Be19N12S (P6_3/mmc) | diffusion Monte Carlo on cohesion (with LDA's fixed nodes) | E_coh (DMC): 4.92 eV atom⁻¹
YB3O6 (Ibam) | diffusion Monte Carlo on cohesion (with LDA's fixed nodes) | E_coh (DMC): 7.00 eV atom⁻¹
ordered Ba0.8Sr0.2O (I4/m) | diffusion Monte Carlo on cohesion (with LDA's fixed nodes) | E_coh (DMC): 5.16 eV atom⁻¹
MgAs2O6 (P-31m) | diffusion Monte Carlo on cohesion (with LDA's fixed nodes) | E_coh (DMC): 4.58 eV atom⁻¹
BrF5 (Pnma) | diffusion Monte Carlo on cohesion (with LDA's fixed nodes) | E_coh (DMC): 1.73 eV atom⁻¹
ScPS4 (C2/c) | diffusion Monte Carlo on cohesion (with LDA's fixed nodes) | E_coh (DMC): 4.20 eV atom⁻¹
SbO(AsO4) (C2/c) | diffusion Monte Carlo on cohesion (with LDA's fixed nodes) | E_coh (DMC): 4.26 eV atom⁻¹
PBrCl4 (P4/nmm) | diffusion Monte Carlo on cohesion (with LDA's fixed nodes) | E_coh (DMC): 2.35 eV atom⁻¹
ScKr2F7 (P4mm) | diffusion Monte Carlo on cohesion (with LDA's fixed nodes) | E_coh (DMC): 2.57 eV atom⁻¹
CO2 (P4_2/mnm) | diffusion Monte Carlo on cohesion (with LDA's fixed nodes) | E_coh (DMC): 5.74 eV atom⁻¹
baddeleyite (ZrO2) | diffusion Monte Carlo on cohesion (with LDA's fixed nodes) | E_coh (DMC): 7.67 eV atom⁻¹ [measured: cohesive energy = 7.562 eV per atom (monoclinic, 0 K)]
Ba2CaMoO6 (Fm-3m) | diffusion Monte Carlo on cohesion (with LDA's fixed nodes) | E_coh (DMC): 5.58 eV atom⁻¹
AsF5 (P6_3/mmc) | diffusion Monte Carlo on cohesion (with LDA's fixed nodes) | E_coh (DMC): 3.45 eV atom⁻¹
Ca3AsP (Pnma) | diffusion Monte Carlo on cohesion (with LDA's fixed nodes) | E_coh (DMC): 3.63 eV atom⁻¹
Ca3P2 (R-3c) | diffusion Monte Carlo on cohesion (with LDA's fixed nodes) | E_coh (DMC): 3.69 eV atom⁻¹
anti-Ruddlesden–Popper Ba4As2O | diffusion Monte Carlo on cohesion (with LDA's fixed nodes) | E_coh (DMC): 4.09 eV atom⁻¹
Be7SiB2C2 (Fd-3m) | diffusion Monte Carlo on cohesion (with LDA's fixed nodes) | E_coh (DMC): 4.66 eV atom⁻¹
Mg5Be7As8 (P-42m) | diffusion Monte Carlo on cohesion (with LDA's fixed nodes) | E_coh (DMC): 3.09 eV atom⁻¹
antifluorite Na2Se (Fm-3m) | diffusion Monte Carlo on cohesion (with LDA's fixed nodes) | E_coh (DMC): 2.89 eV atom⁻¹ [measured: cohesive energy = 2.72 eV per atom (heats of formation)]
B46C13 (P1) | diffusion Monte Carlo on cohesion (with LDA's fixed nodes) | E_coh (DMC): 6.50 eV atom⁻¹
BaSe3 (P-42_1m) | diffusion Monte Carlo on cohesion (with LDA's fixed nodes) | E_coh (DMC): 3.67 eV atom⁻¹
γ-Ca2SiO4 | diffusion Monte Carlo on cohesion (with LDA's fixed nodes) | E_coh (DMC): 6.15 eV atom⁻¹
Sr3C4Te (C2/m) | diffusion Monte Carlo on cohesion (with LDA's fixed nodes) | E_coh (DMC): 5.34 eV atom⁻¹
takedaite (Ca3(BO3)2) | diffusion Monte Carlo on cohesion (with LDA's fixed nodes) | E_coh (DMC): 6.27 eV atom⁻¹
α-ZrNBr | diffusion Monte Carlo on cohesion (with LDA's fixed nodes) | E_coh (DMC): 6.02 eV atom⁻¹
Be4SiN4 (Pmma) | diffusion Monte Carlo on cohesion (with LDA's fixed nodes) | E_coh (DMC): 5.42 eV atom⁻¹
BrF (P212121) | diffusion Monte Carlo on cohesion (with LDA's fixed nodes) | E_coh (DMC): 1.53 eV atom⁻¹
AsS2 (P21) | diffusion Monte Carlo on cohesion (with LDA's fixed nodes) | E_coh (DMC): 2.97 eV atom⁻¹
BaZr(BO3)2 (R-3) | diffusion Monte Carlo on cohesion (with LDA's fixed nodes) | E_coh (DMC): 6.86 eV atom⁻¹
K2SiO3 (Cmcm) | diffusion Monte Carlo on cohesion (with LDA's fixed nodes) | E_coh (DMC): 4.99 eV atom⁻¹
Zr2P4O11F6 (P2_1/m) | diffusion Monte Carlo on cohesion (with LDA's fixed nodes) | E_coh (DMC): 5.72 eV atom⁻¹
chalcopyrite CuAlS2 (I-42d) | diffusion Monte Carlo on cohesion (with LDA's fixed nodes) | E_coh (DMC): 4.06 eV atom⁻¹